## tetragonal BeIn2SiN4 [I-42m]
DFT-HSE06 results
calculated E_gap: 2.61 eV

## trigonal MgGeZnSe3 [P3m1], at p = 0.5 GPa
DFT-HSE06 results
calculated E_gap: 0.51 eV

## F [Fmmm], at 2 GPa
PBE0 results
calculated E_gap: 6.41 eV

## orthorhombic Al5As4Sb [Imm2], (001) biaxial strain, ε = +1.2%
DFT-HSE06 results
calculated E_gap: 1.57 eV

## trigonal CaSn2S3 [P-3m1]
DFT-HSE06 results
calculated E_gap: 0.90 eV

## orthorhombic VSe5 [Cmcm], in the ferromagnetic phase
HSE06+D3(BJ) results
calculated E_gap: 0.00 eV

## monoclinic Ge3Sn2S3Te2 [Cm]
DFT-HSE06 results
calculated E_gap: 0.43 eV

## tetragonal Sr2ScTaO6 [P4/mmm]
mBJ results
calculated E_gap: 2.57 eV

## SrCa3Zr2S4Te4 [Amm2]
DFT-r2SCAN results
calculated E_gap: 0.00 eV

## trigonal ScInPbCl6 [P312], in the unit cell of ScInPbBr6
DFT-HSE06 results
calculated E_gap: 4.55 eV

## tetragonal U3Si [I4/mmm]
PBEsol+SOC results
calculated E_gap: 0.00 eV
observed: U3Si (phase not stated): band gap = 0 eV (metallic, no gap)

## cubic NbCoCu4 [F-43m]
DFT-HSE06 results
calculated E_gap: 0.00 eV